ωB97M-V//PBE0-D3(BJ) gives the gas-phase reaction Ni(CH2CHCH2)Cp → Ni + cyclo[CH(CH2CHCH2)CHCHCHCH] (remark: this method missed its lab check on main-group barriers; the saddle lies below the separated products; the products need a change of spin) an activation enthalpy at 298 K (one step) of 191.0 kJ mol⁻¹. ωB97M-V//PBE0-D3(BJ) predicts that the gas-phase reaction TiCp2Cl2 + H2 → TiCpHCl2 + CpH (remark: not checked against measurements) has a single-step enthalpy barrier at 298 K from separated reactants of 192.1 kJ mol⁻¹, a Gibbs free energy of activation at 298 K and 1 bar (one step, relative to separated reactants) of 223 kJ mol⁻¹, a Gibbs free energy of activation at 500 K and 1 bar (one step, relative to separated reactants) of 246 kJ mol⁻¹ and a Gibbs free energy of activation at 700 K and 1 bar (one step, relative to separated reactants) of 269 kJ mol⁻¹. ωB97M-V//PBE0-D3(BJ) gives the gas-phase reaction W(OEt)6 + H2O → W(OH)(OEt)5 + EtOH (remark: not checked against measurements; the barrier from the reactants' complex may be much higher) a single-step enthalpy barrier at 298 K from separated reactants of 61.2 kJ mol⁻¹, a Gibbs free energy of activation at 298 K and 1 bar (one step, relative to separated reactants) of 117 kJ mol⁻¹, a Gibbs free energy of activation at 500 K and 1 bar (one step, relative to separated reactants) of 153 kJ mol⁻¹ and a Gibbs free energy of activation at 700 K and 1 bar (one step, relative to separated reactants) of 189 kJ mol⁻¹. ωB97M(2)//PBE0-D3(BJ) gives the gas-phase reaction GaH2(NEtMe) → GaH3 + MeN=CHMe (remark: not checked against measurements) an enthalpy of activation at 298 K (one step) of 147.3 kJ mol⁻¹. ωB97M(2)//PBE0-D3(BJ) gives the gas-phase reaction Zn(OMe)2 + NH3 → Zn(NH2)(OMe) + MeOH (remark: not checked against measurements; the saddle lies below the separated products; the reactants first form a complex; the barrier from the reactants' complex may be much higher) a single-step enthalpy barrier at 298 K from separated reactants of -7.2 kJ mol⁻¹. r2SCAN-D4//ωB97X-D3(BJ) predicts that the protolytic elimination of CH₄ from Ga(CH₃)₃ + HI to form Ga(CH₃)₂I in the gas phase (remark: the same calculation in ωB97M-V missed its lab check on activation energies) has an enthalpy of the singlet transition state relative to the separated reactants at 298 K of -5.1 kJ mol⁻¹. ωB97M-V//PBE0-D3(BJ) gives the gas-phase reaction AsBr3 + H2O → AsBr2(OH) + HBr (remark: not checked against measurements; the barrier from the reactants' complex may be much higher) a single-step enthalpy barrier at 298 K from separated reactants of 60.6 kJ mol⁻¹, a Gibbs free energy of activation at 298 K and 1 bar (one step, relative to separated reactants) of 103 kJ mol⁻¹, a Gibbs free energy of activation at 500 K and 1 bar (one step, relative to separated reactants) of 133 kJ mol⁻¹ and a Gibbs free energy of activation at 700 K and 1 bar (one step, relative to separated reactants) of 162 kJ mol⁻¹. ωB97M(2)//PBE0-D3(BJ) predicts that the gas-phase reaction Y(NiPr2)3 → YH(NiPr2)2 + iPrN=CMe2 (remark: not checked against measurements; the saddle lies below the separated products) has an enthalpy of activation at 298 K (one step) of 95.9 kJ mol⁻¹. r2SCAN-D4//PBE0-D3(BJ) predicts that the gas-phase reaction SiMe3(NHSiMe3) + H2O → SiMe2(NHSiMe3)(OH) + CH4 (remark: not checked against measurements; the barrier from the reactants' complex may be much higher) has a single-step enthalpy barrier at 298 K from separated reactants of 162.7 kJ mol⁻¹. PBE0-D3(BJ)//ωB97X-D3(BJ) predicts that the gas-phase reaction Si(CH3)3(OCH3) + Si(OH)3(Si(OH)3) → Si(CH3)3(Si(OH)3) + Si(OH)3(OCH3) (second reactant: a molecular model of an oxygen vacancy, which is an Si-Si bond; surface modeled: silica) (remark: not checked against measurements) has an enthalpy of the singlet transition state relative to the separated reactants at 298 K of 131.3 kJ mol⁻¹. r2SCAN-D4//PBE0-D3(BJ) gives the gas-phase reaction HfEtCl3 → HfHCl3 + C2H4 (remark: not checked against measurements; the saddle lies below the separated products) an enthalpy of activation at 298 K (one step) of 127.9 kJ mol⁻¹. PBE0-D3(BJ)//ωB97X-D3(BJ) predicts that the gas-phase reaction HfCl4 + Si(OH)2(OSiH3)2 → Hf(OSi(OH)(OSiH3)2)Cl3 + HCl (second reactant: a molecular model of a geminal silanol; surface modeled: silica) (remark: not checked against measurements; the saddle lies below the separated products; another of the model's groups binds in the highest saddle, which may lie too low) has an enthalpy of the singlet transition state relative to the separated reactants at 298 K of -26.1 kJ mol⁻¹. PBE0-D3(BJ) predicts that the gas-phase reaction VO(OiPr)3 → V(O)H(OiPr)2 + Me2CO (remark: not checked against measurements) has an enthalpy of activation at 298 K (one step) of 203.9 kJ mol⁻¹ and a Δ‡S (one step, 298 K, 1 bar) of 19 J/(mol K). r2SCAN-D4//ωB97X-D3(BJ) predicts that the gas-phase reaction of Rh(CH₂CHCH₂)(CO)₂ with CH₃CH₂I giving the oxidative-addition product Rh(CH₂CHCH₂)(C₂H₅)I(CO)₂ (remark: the same calculation in ωB97M-V missed its lab check on activation energies; backside and radical paths weren't searched) has an enthalpy of the singlet transition state relative to the separated reactants at 298 K of 120.8 kJ mol⁻¹. CCSD(T)//PBE0-D3(BJ) gives the gas-phase reaction Hf(MeCp)2Me(OMe) + H2O → Hf(MeCp)Me(OH)(OMe) + MeCpH (remark: not checked against measurements; the barrier from the reactants' complex may be much higher) a single-step enthalpy barrier at 298 K from separated reactants of 83.9 kJ mol⁻¹. ωB97M(2)//PBE0-D3(BJ) predicts that the gas-phase reaction Zr(NHMe)(NMe2)3 → ZrH(NMe2)3 + HN=CH2 (remark: not checked against measurements; the saddle lies below the separated products) has an enthalpy of activation at 298 K (one step) of 172.0 kJ mol⁻¹. ωB97M(2)//PBE0-D3(BJ) predicts that the gas-phase reaction cyclo[C(CH2CH3)CH2CH2CH2CH2CH] → cyclo[C(CH2CH3)CHCH2CH2CHCH] + H2 (remark: the same calculation in ωB97M-V missed its lab check on main-group barriers) has an activation enthalpy at 298 K (one step) of 264.0 kJ mol⁻¹. r2SCAN-D4//ωB97X-D3(BJ) predicts that the gas-phase reaction Si(CH3)3(N(CH3)2) + Si(O)(OSiH3)3 → Si(CH2)(CH3)2(N(CH3)2) + Si(OH)(OSiH3)3 (second reactant: a molecular model of a non-bridging oxygen, which is an Si-O radical; surface modeled: silica) (remark: not checked against measurements) has an activation enthalpy at 298 K relative to the separated reactants on the doublet surface of -48.3 kJ mol⁻¹. CCSD(T)//PBE0-D3(BJ) gives the gas-phase reaction SiMe2(OMe)2 + NH3 → SiMe(NH2)(OMe)2 + CH4 (remark: not checked against measurements; the barrier from the reactants' complex may be much higher) a single-step enthalpy barrier at 298 K from separated reactants of 206.7 kJ mol⁻¹. ωB97M(2)//PBE0-D3(BJ) predicts that the gas-phase reaction MoO(NMe2)4 → Mo(O)H(NMe2)3 + MeN=CH2 (remark: not checked against measurements) has an enthalpy of activation at 298 K (one step) of 170.1 kJ mol⁻¹. r2SCAN-D4//PBE0-D3(BJ) predicts that the gas-phase reaction Al(NEt2)3 + NH3 → Al(NH2)(NEt2)2 + HNEt2 (remark: not checked against measurements; the saddle lies below the separated products; the reactants first form a complex; the barrier from the reactants' complex may be much higher) has a single-step enthalpy barrier at 298 K from separated reactants of -43.0 kJ mol⁻¹. ωB97M-V//PBE0-D3(BJ) gives the gas-phase reaction GaH2(NCO) → GaH + HNCO (remark: not checked against measurements) an enthalpy of activation at 298 K (one step) of 249.9 kJ mol⁻¹, a ΔG‡ (298 K, 1 bar), one step of 247 kJ mol⁻¹, a ΔG‡ (500 K, 1 bar), one step of 246 kJ mol⁻¹ and a ΔG‡ (700 K, 1 bar), one step of 244 kJ mol⁻¹. r2SCAN-D4//ωB97X-D3(BJ) predicts that the gas-phase abstraction MoBr4 + H → MoBr3 + HBr (remark: the same calculation in ωB97M-V missed its lab check on activation energies) has an enthalpic barrier on the quartet potential energy surface at 298 K with respect to infinitely separated reactants of -11.9 kJ mol⁻¹. CCSD(T)//ωB97M-V gives the gas-phase reaction Y(NEtMe)3 + H2O → Y(NEtMe)2(OH) + HNEtMe (remark: not checked against measurements; the saddle lies below the separated products; the reactants first form a complex; the barrier from the reactants' complex may be much higher) a single-step enthalpy barrier at 298 K from separated reactants of -89.8 kJ mol⁻¹. PW6B95-D3(BJ)//ωB97X-D3(BJ) gives the gas-phase protolysis Pt(MeCp)(CH3)3 + CH3CH(CH3)OH → Pt(CH3CH(CH3)O)(MeCp)(CH3)2 + CH4 (remark: the same calculation in ωB97M-V missed its lab check on activation energies) an enthalpy of the singlet transition state relative to the separated reactants at 298 K of 180.1 kJ mol⁻¹. r2SCAN-D4//PBE0-D3(BJ) gives the gas-phase reaction BiH2(SH) → BiH + H2S (remark: not checked against measurements; the products need a change of spin) an enthalpy of activation at 298 K (one step) of 112.7 kJ mol⁻¹. ωB97M(2)//PBE0-D3(BJ) gives the gas-phase reaction Si2H6 + HF → SiH3F + SiH4 (remark: not checked against measurements; the barrier from the reactants' complex may be much higher) a single-step enthalpy barrier at 298 K from separated reactants of 148.8 kJ mol⁻¹. PBE0-D3(BJ) gives the gas-phase reaction SnMe4 + H2O → SnMe3(OH) + CH4 (remark: not checked against measurements; the barrier from the reactants' complex may be much higher) a single-step enthalpy barrier at 298 K from separated reactants of 132.5 kJ mol⁻¹ and an entropic term ΔS‡ of the one-step barrier at 298 K and 1 bar, measured from separated reactants of -133 J/(mol K). r2SCAN-D4//ωB97X-D3(BJ) (ωB97X-V for some structures) gives the gas-phase reaction of Ru(C₆H₆) with NH₃ giving the oxidative-addition product RuH(C₆H₆)(NH₂) (remark: the same calculation in ωB97M-V missed its lab check on activation energies) a Δ‡H at 298 K (triplet PES, referenced to separated reactants) of -26.8 kJ mol⁻¹. ωB97M-V//PBE0-D3(BJ) predicts that the gas-phase reaction Mg(NMe2)2 + NH3 → Mg(NH2)(NMe2) + HNMe2 (remark: not checked against measurements; the saddle lies below the separated products; the reactants first form a complex; the barrier from the reactants' complex may be much higher) has a single-step enthalpy barrier at 298 K from separated reactants of -57.0 kJ mol⁻¹, a Gibbs free energy of activation at 298 K and 1 bar (one step, relative to separated reactants) of -13 kJ mol⁻¹, a Gibbs free energy of activation at 500 K and 1 bar (one step, relative to separated reactants) of 17 kJ mol⁻¹ and a Gibbs free energy of activation at 700 K and 1 bar (one step, relative to separated reactants) of 46 kJ mol⁻¹. r2SCAN-D4//PBE0-D3(BJ) predicts that the gas-phase reaction SeCl2 + H2O → SeCl(OH) + HCl (remark: not checked against measurements; the barrier from the reactants' complex may be much higher) has a single-step enthalpy barrier at 298 K from separated reactants of 61.8 kJ mol⁻¹. PW6B95-D3(BJ)//ωB97X-D3(BJ) predicts that the gas-phase reaction Si(CH3)3(N(CH3)2) + SiF(OSiH3)3 → SiF(CH3)3 + Si(OSiH3)3(N(CH3)2) (second reactant: a molecular model of a fluoride; surface modeled: silica) (remark: not checked against measurements) has an enthalpy of the singlet transition state relative to the separated reactants at 298 K of 65.7 kJ mol⁻¹.